tetragonal Ti-Mo-Ga compound Ti<sub>3</sub>MoGa<sub>2</sub> [P4/mmm, No. 123] by r²SCAN → density of states within about 0.4 eV of the Fermi level 0.638 states/eV per atom